Formula & Symmetry & System & Functional & Result \\
\hline
C7H6FN3O4S2 & P1 & +1.2% biaxial strain in the (001) plane & r2SCAN+D3(BJ) & E(ε) − E(0) 0.154 meV/atom; ⟨σ_∥⟩ (tension positive) 0.309 GPa \\
Cd3MgS2Se2 & Cmmm & -0.5% uniaxial strain along [010] & DFT (r2SCAN) & E(ε) − E(0) 0.212 meV/atom; uniaxial stress (+ tensile, − compressive) -0.532 GPa \\
Ca6SnSiO2 & P4/mmm & +1.2% biaxial strain in the (110) plane & SOGGA11 & E(ε) − E(0) 1.457 meV/atom; ⟨σ_∥⟩ (tension positive) 1.146 GPa \\
CoAg & R-3m & +0.8% biaxial strain in the (0001) plane & SevenNet-0 (machine-learned potential) & E(ε) − E(0) 1.815 meV/atom; ⟨σ_∥⟩ (tension positive) 2.431 GPa \\
GeSiO4 & P-421m & -0.8% biaxial strain in the (100) plane & rigid-ion Morse (force field) & E(ε) − E(0) 2.087 meV/atom; ⟨σ_∥⟩ (tension positive) -4.737 GPa \\
SrCaMg2Zn2Ge4 & C222 & -1% uniaxial strain along [001] & DFT (r2SCAN) & E(ε) − E(0) 0.582 meV/atom; uniaxial stress (+ tensile, − compressive) -0.765 GPa \\
Co3PdNi4 & C2/m & +1% biaxial strain in the (100) plane & EAM (force field) & E(ε) − E(0) 1.141 meV/atom; ⟨σ_∥⟩ (tension positive) 1.538 GPa \\
Zr2TiCo3Cu6 & Fmmm & -1.6% biaxial strain in the (001) plane & PET-OMat-S (machine-learned potential) & E(ε) − E(0) 4.780 meV/atom; ⟨σ_∥⟩ (tension positive) -3.604 GPa \\
Ge2S3H2 & R-3 & -0.75% biaxial strain in the (0001) plane & r2SCAN+D3(BJ) & E(ε) − E(0) 0.217 meV/atom; ⟨σ_∥⟩ (tension positive) -0.135 GPa \\
SiO2 & P212121 & +1% biaxial strain in the (001) plane, other dimensions held & non-SCC DFTB (tight binding) & E(ε) − E(0) 0.368 meV/atom; ⟨σ_∥⟩ (tension positive) 0.447 GPa \\
HfPdSi & Pnma & -1.5% biaxial strain in the (001) plane & DFT (PBEsol) & E(ε) − E(0) 7.840 meV/atom; ⟨σ_∥⟩ (tension positive) -5.242 GPa \\
LiYBr4 & P2/m & -1% uniaxial strain along [010] & r2SCAN+D3(BJ) & E(ε) − E(0) 0.414 meV/atom; uniaxial stress (+ tensile, − compressive) -0.450 GPa \\